First-principles data

compound & symmetry & system & functional & remark & result \\
\hline
(10$\bar{1}$0) Mo$_2$Zn surface & P$\bar{3}$m1, No. 164 & 19.1 Å thick film & DFT-LDA & - & WF 4.3 eV \\
ZrCu$_2$Ga & Fm$\bar{3}$m, No. 225 & - & GGA-PBEsol & without LO-TO splitting & maximum zone-center phonon frequency (no LO-TO splitting) 214 cm⁻¹ \\
(010) Sc$_6$Sb$_5$Se surface & C2/m, No. 12 & 6.1 Å thick film & r²SCAN+D3(BJ)-ATM & - & WF 4.2 eV \\
(10$\bar{1}$0) Nb$_2$CrFe$_3$ surface & P6$_3$/mmc, No. 194 & 12.5 Å thick film & GGA-PBEsol & - & average distance from each atom to its closest neighbor 2.452 angstrom; geometric slab thickness excluding atomic radii 11.05 angstrom; min. internuclear distance 2.278 angstrom \\
Cs2PbPdCl6 & Fm-3m & Cu substituting for Pd, 1 in 4 & GGA-PBEsol & doubtful & DOS within ~0.4 eV of E$_F$ 0.316 states/eV per atom; spin polarisation of the electronic states near the Fermi level -3.29 % \\
(110) Ba$_5$AuAg$_4$ surface & P4/mmm, No. 123 & 11.3 Å thick film & mBEEF & - & DOS within ~0.2 eV of E$_F$ 1.008 states/eV per atom \\
HfGeO$_4$ & I4$_1$/amd, No. 141 & substitutional silicon on the germanium site, on 1 of 8 sublattice sites & TASK & - & calculated largest energy gap near the Fermi level 6.208 eV; calculated occupied-unoccupied gap 6.208 eV \\
ordered Mg$_{0.5}$Cd$_{0.5}$S$_{0.75}$Te$_{0.25}$ & R3m, No. 160 & neutral tellurium-site vacancy, 32-atom host supercell, chemical potentials taken from the elemental phases & HSE & doubtful: it includes the strain energy of another functional's geometry & formation enthalpy 3.2 eV \\
Sr$_2$Mn$_2$OSe$_2$F$_2$ & I4/mmm, No. 139 & substitutional chlorine on the selenium site, on 1 of 8 sublattice sites & MS1 & doubtful & net magnetic moment of the simulation cell (spin only) 0.004 μB; largest local magnetic moment (spin contribution) 4.301 μB \\
Pd$_5$AuBi$_2$ & I4/mmm, No. 139 & - & r²SCAN & - & volume per atom 18 Å3/atom \\
RbAuI$_4$O$_{12}$ & C2, No. 5 & neutral iodine-site vacancy (site 2 of 2), 36 atoms/cell & WC & - & net magnetic moment of the simulation cell (spin only) 1 μB; largest local magnetic moment (spin contribution) 0.279 μB \\
BaHf3N4 & P63/mmc & P substituting for N (3-fold site), 1 in 24 & r²SCAN & - & cell length a 3.293 angstrom; unit-cell parameter c 23.48 angstrom; average distance from the impurity site to the 3 nearest atoms 2.504 angstrom; per-atom volume change ΔV/V$_0$ 2.389 % \\
Mn$_2$SbVO$_6$ & P2$_1$/c, No. 14 & - & MACE-MPA-0 (machine-learned potential) & not the ground state & bulk modulus B$_0$ 170 GPa \\
Mn$_3$Cu$_4$Ge$_2$ & P$\bar{6}$2m, No. 189 & substitutional arsenic on the germanium site, on 1 of 6 sublattice sites & r²SCAN & - & DOS within ~0.4 eV of E$_F$ 0.333 states/eV per atom; spin polarisation of the electronic states near the Fermi level -8.95 %; largest local magnetic moment (spin contribution) 3.769 μB \\
PbSn$_2$S$_3$ & P$\bar{3}$m1, No. 164 & - & GGA-PBEsol & - & volume per atom 24 Å3/atom \\
Pt12GaSn3 & P4/mmm & neutral Sn vacancy (site 1 of 2), 32-atom cell & GGA-PBEsol & - & DOS within ~0.4 eV of E$_F$ 0.567 states/eV per atom \\